Computed values

Co impurity at the Σ5 (210)[001] symmetric tilt grain boundary in face-centered cubic Cu, area per solute atom of 0.86 nm² by r2SCAN (remark: not checked against measurements) => surface segregation energy from a substitutional site in bulk Cu, solute at its most stable site on either fracture surface (negative if bound) -0.03 eV
α-cristobalite SiO2(101) slab terminated by 4.9 single Si–OH groups per nm² of surface, etch step (*O)3ZrF + H2O(g) → (*O)2ZrF(OH)···*OH (H2O adding across the Zr-O back bond; Zr in place of the reacting Si atom), supercell cross-section 1.63 nm² by RPBE//r2SCAN+rVV10 (remark: r2SCAN+rVV10 missed its lab check on barriers) => forward barrier from the adsorbed state 0.80 eV, energy of the transition state with respect to the infinitely separated reactants 0.33 eV, activation energy of the reverse reaction 0.12 eV
wurtzite AlN:Hf with 18.8% cation-site substitution and 6.25% of cation sites vacant for charge compensation, cell relaxed to zero stress, single Al36Hf9N48 SQS, all units switched together via the layered hexagonal phase by PBEsol (remark: not checked against measurements) => ΔEsw (switching barrier) 70.5 meV per formula unit, end-point energy difference of the switching path (final minus initial) at fixed dopant arrangement 10.6 meV per formula unit, ½ΔP on switching, c-axis component 108.7 μC cm⁻²
normal near-interface Si-Si bond with Cl introduced at the site in model 2 of the SiO2/Si(001) stack, at a depth of 1.9 Å in the Si from interface 1 by HSE06 (remark: one site in one model; the defect moves or rebonds away from this site) => total spin magnetisation in charge state +1 0.00 μB, nearest-neighbour distance of the Cl atom (Cl–Si), q = +1 2.247 Å, intrinsic atomic orbital charge, Cl atom, q = +1 -0.14 e
substitutional fluorine impurity (F_O) in amorphous InGaZnO4 prepared by melt quenching at 3 K/ps, original local environment of the O site: 1 Zn at 1.96 Å, 1 Ga at 2.02 Å, 2 In at 2.19 and 2.26 Å by HISS (remark: a learned potential made the glass; not checked against measurements; one site in one model) => energy change on filling the oxygen vacancy from ½F2 (charge 0 before and +1 after, Fermi level at the conduction band edge, negative if favourable) -4.99 eV, energy change on filling the oxygen vacancy from ½F2 (charge +2 before and +1 after, Fermi level at the conduction band edge, negative if favourable) -4.93 eV
zinc-blende gallium arsenide in F-43m, potassium at the gallium position by r2SCAN with HSE06 band edges (remark: a further charge may be stable) => highest thermodynamically stable charge state 0.00 e, lowest stable charge state -2 e
Zn+Ta co-substituted GaN in the zinc blende structure (cation site fractions: Zn 4.17%, Ta 2.08%), no applied stress, one SQS realization with cell contents Ga45Zn2TaN48 by r2SCAN+rVV10 => cell volume normalized per cation site 22.81 Å³
4H-silicon carbide in P63mc, indium at the silicon position, 4H polytype, charge 0, spin 1/2, on the hexagonal site of Si, about C1 symmetry, nucleus: C with 3 Si at 1.84 to 1.86 Å and 1 In at 2.13 Å, 3.47 Å from the atom with the most spin by HSE06 => ¹³C hyperfine tensor eigenvalue with the smallest absolute value -3.35 MHz, A(¹³C) principal value (second largest in magnitude) -3.63 MHz, A(¹³C) principal value (largest in magnitude) 50.7 MHz, core-polarization contribution to the ¹³C isotropic hyperfine coupling constant -21.0 MHz
orthorhombic Na3Cu4S4 in Pbam, geometry optimized at the r²SCAN level, axis convention c < a < b by HSE06 + Boltzmann transport with a constant mean free path (remark: not checked against measurements) => orbital magnetoresistance with the field perpendicular to the current (three-axis average, field × mean free path = 100 T nm) 1.4 %, orbital magnetoresistance with the field perpendicular to the current (three-axis average, field × mean free path = 1000 T nm) 56 %, three-axis-averaged longitudinal orbital magnetoresistance at Bλ = 100 T·nm 0.83 %, three-axis-averaged longitudinal orbital magnetoresistance at Bλ = 1000 T·nm 17 %
the gas-phase dissociative ionization e⁻ + SnCl3Br → SnCl3 + Br⁺ + 2 e⁻ by CCSD(T)//ωB97X-D3(BJ) (remark: not checked against measurements) => thermodynamic threshold (T = 0 K) 14.73 eV
solid Ga2(C4H10N2O2)(iPr)4 (C4H10N2O2 has SMILES CN([O-])CCN(C)[O-]), P-1 molecular crystal with 2 formula units in the primitive unit cell by rev-vdW-DF2 => average length of the Ga–O bonds 1.945 Å, average length of the Ga–C bonds 2.001 Å, average length of the Ga–N bonds 2.094 Å, shortest intermolecular d(H···H) 2.14 Å, shortest O···H contact between neighbouring molecules 2.45 Å, shortest C···H contact between neighbouring molecules 2.73 Å
Y+Ta co-substituted ZrO2 with the tetragonal P42/nmc structure (cation-site fractions: 6.25% Y, 6.25% Ta), no applied stress, one SQS realization with cell contents Zr28Y2Ta2O64 by r2SCAN (remark: the same calculation in r2SCAN+rVV10 missed its lab check) => εr^S (static, mean) 54.2, lowest principal static κ at fixed strain 20.1, intermediate principal value of the clamped static dielectric tensor 66.3, highest principal static relative permittivity at constant strain 76.1